First-principles data

Within DFT-PBE, Pb4Sn2S4TeSe [Amm2] is found to have a formation energy of -0.45 eV/atom.
NbTiBaKO₆ [F4̄3m, cubic] was studied in MACE-MPA-0+D3(BJ) (machine-learned potential), where its formation energy equals -2.98 eV/atom.
Ge₄STe₃ [Pm, monoclinic] was studied in SevenNet-l3i5 (machine-learned potential), where its formation energy equals -0.11 eV/atom.
Ti3AlN [Pm-3m] was studied in DFT-r2SCAN, where its formation energy equals -1.05 eV/atom.
SnSi₃O₈ [Cmmm, orthorhombic] was studied in DFT-PBE, where its formation energy equals -2.16 eV/atom.
Ge₉Si [I4̄m2, tetragonal] was studied in DFT-r2SCAN, where its formation energy equals 0.01 eV/atom.
Al₃InNi₂ [Fmm2, orthorhombic] was studied in MACE-MPA-0 (machine-learned potential), where its formation energy equals -0.35 eV/atom.
Within MACE-MPA-0 (machine-learned potential), GeSi₃O₈ [Immm, orthorhombic] is found to have a formation energy of -2.52 eV/atom.